Simulation summary

Mn2Rh3Ge (space group P-3m1); rVV10; formation energy -0.30 eV per atom